First-principles data

crystal	method	ideal work of separation [J m-2]	d_min (film–substrate) [angstrom]	dipole-induced potential shift at the interface [eV]
trigonal La2O3(0001) with a M'-type GdTaO4(010) overlayer	r2SCAN+rVV10	1.27	2.24	0.670
cubic MgAl2O4(110) with a γ-Mg2GeO4(110) overlayer	r2SCAN+rVV10	4.60	1.76	0.423